DFT results

| Formula | Space group | Functional | Minimum Si-Ti distance [Å] | Closest Ti–Ti separation [Å] |
|---|---|---|---|---|
| Ti3Si | P42/n | rev-vdW-DF2 | 2.550 | 2.704 |